RPBE on rescaled r2SCAN geometries predicts that a self-supporting film (orientation (111), thickness 0.87 nm) of titanium disilicide [Fddd, orthorhombic] (axes labelled so that a is shortest and c longest, 14-layer slab, both surfaces Si-terminated, cut plane 0.28 Å above the next Si layer, 4.4 N atoms/nm² in an ordered overlayer on the upper surface, T = 300 K, transport along [10-1]) (remark: not checked against measurements) has a width-normalised ballistic conductance for a chemical potential shift of -0.2 eV of 4.68 G₀/nm, a width-normalised ballistic conductance for a chemical potential shift of -0.1 eV of 4.29 G₀/nm, a width-normalised ballistic conductance for a chemical potential shift of +0.1 eV of 3.82 G₀/nm and a width-normalised ballistic conductance for a chemical potential shift of +0.2 eV of 3.78 G₀/nm. RPBE on r2SCAN+rVV10 geometries gives a short-circuited metal-ferroelectric-metal capacitor of P4mm KNbO<sub>3</sub>(001) with NbO<sub>2</sub>-terminated SrNbO<sub>3</sub>(001) as the metal (17 cation planes thick, ending in KO, cubic perovskite SrNbO3 strained to fit the film, started as one domain, polarity named as it started) (remark: the same calculation in HSE06 missed its lab check; the film split into two opposed domains, so its polarization and field are only means; sensitive to the k-mesh; carriers spilled into the film in r2SCAN+rVV10, so barriers and fields reflect a pinned band edge, not the interface; rough, as the potential in the film isn't linear) an E<sub>C</sub> − E<sub>F</sub> at the interface that the polarisation points away from of -0.47 eV, an n-type SBH (polarization into the interface) of -0.47 eV, a hole barrier Φ<sub>h</sub> at the interface with negative bound polarization charge of 2.08 eV and a hole barrier height for polarization directed toward the interface of 2.08 eV. LC-ωPBE-D3(BJ)/SMD//B3LYP-D4 gives acid hydrolysis of the Sc–O bond in the Sc<sub>2</sub>O<sub>3</sub> cluster model ScF<sub>2</sub>(H<sub>2</sub>O)-OSc(OH)<sub>2</sub>(H<sub>2</sub>O) by aqueous H<sub>3</sub>O⁺ (hydrolysis reaction, 3 additional explicit waters, etchant concentration 1 mol/L) (remark: this method missed its lab check; the metal has fewer neighbors than in many solids, so may react far more easily than its film; the metal may hold too few waters; ωB97M-V's barriers on metals are below measured ones; forms with a further bridge, which can be much lower, were left out) a maximum Gibbs energy rise from the reactants or any minimum to a later transition state at 25 °C of 47.6 kJ mol⁻¹ and a log10 of the Eyring rate constant per bond (s⁻¹) at 25 °C and 1 M etchant of 4.5. RPBE//r2SCAN+rVV10 predicts that the reaction H2O → OH* + H* (dissociative adsorption) on bare TiO<sub>2</sub>(101) in the anatase structure (slab area 1.16 nm² per cell) (remark: r2SCAN+rVV10 missed its lab check on barriers) has a barrier height ΔE‡ referenced to the adsorbed reactant state of 0.62 eV, a barrier height measured from the separated reactants of 0.16 eV and a reverse barrier of 0.26 eV.